Formula & Space group & Method & Remark & Result & expt. \\
\hline
C$_{14}$H$_{16}$O$_{4}$ & P$\bar{1}$ & r²SCAN+rVV10 & - & H–O nearest-neighbor distance 1.02 Å; C–H nearest-neighbor distance 1.08 Å; C–O nearest-neighbor distance 1.25 Å; C–C nearest-neighbor distance 1.34 Å & - \\
Ruddlesden–Popper LaLiO$_{4}$Ti & - & DFT (r2SCAN) & - & average Bader volume of Li 3.2 Å³; average Bader volume of La 17.4 Å³; average Bader volume of Ti 7.2 Å³; average Bader volume of O 14.5 Å³ & - \\
Al$_{5}$Ca$_{2}$Zn$_{3}$ & P$\bar{4}$m2 & DFT (r2SCAN) & - & perceptual lightness L* 82; a* 3; CIE b* -2; CIELAB chroma C* 4 & - \\
Ga$_{2}$InSn & P4/mmm & DFT (r2SCAN) & metallic, and in good metals electrons carry most of the heat & Pugh ratio (K/G) 6.84; longitudinal sound velocity v$_{L}$ 2.97 km/s; transverse sound velocity 1.04 km/s; v$_{m}$ 1.18 km/s; Debye temperature 124 K; lower limit of lattice thermal conductivity 0.35 W/m·K & - \\
F$_{2}$O$_{4}$Rb$_{5}$V & Amm2 & r²SCAN shifted to the HSE06 gap & - & photon energy at which the direct absorption coefficient reaches 1 μm⁻¹ 5.45 eV; calculated onset energy in excess of the band gap E$_{g}$ 0.28 eV; photon energy at which the direct absorption coefficient reaches 10 μm⁻¹ 5.52 eV; direct optical absorption coefficient α at λ = 589 nm 0.00 per μm; ideal PCE at 0.5 μm absorber thickness (direct transitions only) 0.0 % & - \\
B$_{2}$NdOs$_{2}$ & Fddd & DFT (r2SCAN) & - & stiffness coefficient c$_{44}$ 45.3 GPa; stiffness coefficient c$_{55}$ 62.7 GPa; stiffness coefficient c$_{66}$ 94.0 GPa & - \\
PdRh$_{3}$Zn$_{4}$ & P4/mmm & DFT (r2SCAN) & - & N(E$_{F}$) 0.37 per eV per atom & - \\
Sr3Zn2Ge3 & Cmcm & DFT (r2SCAN) & - & Zn–Ge nearest-neighbor distance 2.64 Å; Ge–Ge nearest-neighbor distance 2.65 Å; Sr–Ge nearest-neighbor distance 3.17 Å; Sr–Zn nearest-neighbor distance 3.18 Å & - \\
BaCo2(P2O7)2 & P-1 & r²SCAN+U shifted to the HSE06 gap & - & photon energy at which the direct absorption coefficient reaches 1 μm⁻¹ 2.96 eV; calculated onset energy in excess of the band gap E$_{g}$ 0.00 eV; photon energy at which the direct absorption coefficient reaches 10 μm⁻¹ 3.07 eV; direct optical absorption coefficient α at λ = 589 nm 0.00 per μm; ideal PCE at 0.5 μm absorber thickness (direct transitions only) 5.1 % & - \\
CsS$_{5}$ScU & Cmcm & r²SCAN+rVV10 & - & stiffness coefficient c$_{44}$ 8.2 GPa; stiffness coefficient c$_{55}$ 25.1 GPa; stiffness coefficient c$_{66}$ 22.3 GPa & - \\
Au$_{3}$O$_{12}$Pd$_{4}$Y & Im$\bar{3}$ & DFT (r2SCAN) & - & interband imaginary permittivity ε″ at 3 eV 6.6; interband imaginary permittivity ε″ at 5 eV 4.8 & - \\
Cl$_{3}$NTm$_{2}$ & C2/m & r²SCAN+rVV10 & - & average QTAIM charge of Tm 2.03 e; average QTAIM charge of N -1.81 e; average QTAIM charge of Cl -0.75 e & - \\
C$_{8}$H$_{8}$N$_{2}$Se & P2$_{1}$/c & r²SCAN+rVV10 & - & number of 2p electrons per carbon atom in filled states 2.7; centroid of the occupied C 2p PDOS (E$_{VBM}$ = 0) -5.47 eV; number of 1s electrons per hydrogen atom in filled states 0.7; centroid of the occupied H 1s PDOS (E$_{VBM}$ = 0) -6.36 eV; number of 2p electrons per nitrogen atom in filled states 3.3; centroid of the occupied N 2p PDOS (E$_{VBM}$ = 0) -6.66 eV & - \\
iron monoboride & Cmcm & DFT (r2SCAN) & - & real dielectric function ε$_{1}$(633 nm) 0.25; imaginary permittivity ε″ at 633 nm 17 & - \\
Cu6Ag & I4/mmm & DFT (r2SCAN) & - & interband imaginary permittivity ε″ at 3 eV 6.2; interband imaginary permittivity ε″ at 5 eV 6.5 & - \\
ordered Y$_{4}$Sn$_{2.5}$Ge$_{0.5}$ & I$\bar{4}$ & DFT (r2SCAN) & - & number of 4d electrons per yttrium atom in filled states 2.0; DOS-weighted average of E − E$_{F}$ over occupied Y 4d states -2.19 eV; number of 5s electrons per tin atom in filled states 1.4; DOS-weighted average of E − E$_{F}$ over occupied Sn 5s states -7.53 eV; number of 5p electrons per tin atom in filled states 3.2; DOS-weighted average of E − E$_{F}$ over occupied Sn 5p states -2.12 eV & - \\
caesium potassium antimonide & Fm$\bar{3}$m & hybrid DFT (HSE06) & - & calculated min. direct gap 1.77 eV; calculated E$_{g}$^SOC 1.60 eV; calculated SOC-corrected minimum direct gap 1.60 eV & band gap = 1.0 eV, band gap = 1.0 eV (cubic, p-type photocathode) \\
CaRh$_{4}$Sn$_{6}$ & I$\bar{4}$2m & DFT (r2SCAN) & - & shear modulus G 59.2 GPa; modulus of elasticity 152 GPa; Poisson ratio 0.28; calculated density 8.28 g/cm³; K 114 GPa; elastic anisotropy index Aᵁ 0.30 & - \\
CoV2S6 & C2/m & r²SCAN+rVV10 & - & number of 3d electrons per cobalt atom in filled states 7.6; DOS-weighted average of E − E$_{F}$ over occupied Co 3d states -2.13 eV; number of 3d electrons per vanadium atom in filled states 3.8; DOS-weighted average of E − E$_{F}$ over occupied V 3d states -2.55 eV; number of 3p electrons per sulfur atom in filled states 4.4; DOS-weighted average of E − E$_{F}$ over occupied S 3p states -3.28 eV & - \\
RuRh3 & P4/mmm & DFT (r2SCAN) & - & spectral extent of optical hyperbolicity 0.00 eV; mean imaginary part of the interband dielectric function from 800 to 2500 nm 83 & - \\
Y4SnN3 & P63/mmc & DFT (r2SCAN) & - & interband imaginary permittivity ε″ at 3 eV 5.8; interband imaginary permittivity ε″ at 5 eV 6.7 & - \\
LiMgO$_{4}$Pt & Imma & DFT (r2SCAN) & - & Fermi-level density of states g(E$_{F}$) in the presence of SOC 0.37 per eV per atom; E$_{coh}$ (SOC) 4.44 eV/atom & - \\
HfNb4Mo5 & P4/mmm & DFT (r2SCAN) & - & ħω_p 6.85 eV; root-mean-square Fermi velocity 6.13 ×10⁵ m/s; ρ$_{0}$ × λ 7.17 ×10⁻¹⁶ Ω m²; minimum unscreened plasma frequency 5.88 eV; max. plasma freq. 7.29 eV; resistivity scaling figure of merit ρλ for the best axis 6.33 ×10⁻¹⁶ Ω m² & - \\
Y4SiPTe2 & P2/m & r²SCAN+rVV10 & - & Y–P nearest-neighbor distance 2.84 Å; Y–Si nearest-neighbor distance 2.84 Å; Y–Te nearest-neighbor distance 3.12 Å & - \\
Mg$_{3}$Sc$_{3}$Zn$_{2}$ & R3m & DFT (r2SCAN) & - & real dielectric function ε$_{1}$(633 nm) -2.4; imaginary permittivity ε″ at 633 nm 19 & - \\
C22H32N2NiO10 & P1 & r²SCAN+rVV10 & - & effective hole mass along a direction 16° from the a axis 13 m_e; hole effective mass m$_{h}$* at 16° to the [01$\bar{1}$] axis 24 m_e; effective mass of holes at 18° to the b-axis 40 m_e & - \\
SnZr$_{5}$ & P$\bar{6}$2m & DFT (r2SCAN) & - & reflectance at 450 nm 56 %; reflectance at 550 nm 57 %; reflectance at 633 nm 62 %; reflectance at 650 nm 62 % & - \\
AgAl$_{2}$GaSr & Imm2 & DFT (r2SCAN) & - & reflectance at 450 nm 56 %; reflectance at 550 nm 52 %; reflectance at 633 nm 48 %; reflectance at 650 nm 48 % & - \\
Sr3Au2Al3 & Cmcm & DFT (r2SCAN) & - & N(E$_{F}$) 0.61 per eV per atom & - \\
Cs$_{2}$MgSe$_{2}$ & Ibam & r²SCAN+rVV10 & - & Pugh ratio (K/G) 4.26; longitudinal sound velocity v$_{L}$ 2.66 km/s; transverse sound velocity 1.13 km/s; v$_{m}$ 1.27 km/s; Debye temperature 114 K; lower limit of lattice thermal conductivity 0.25 W/m·K & - \\
F$_{8}$Nb$_{2}$O & P2/c & r²SCAN+rVV10 & - & stiffness coefficient c$_{11}$ 23.2 GPa; stiffness coefficient c$_{12}$ 7.9 GPa; stiffness coefficient c$_{13}$ 18.7 GPa; stiffness coefficient c$_{22}$ 32.1 GPa; stiffness coefficient c$_{23}$ 7.6 GPa; stiffness coefficient c$_{33}$ 32.7 GPa & - \\
GeMnRb$_{2}$S$_{4}$ & Fddd & r²SCAN+rVV10 & - & VB1–VB2 splitting in the spin channel of the VBM 0.12 eV & - \\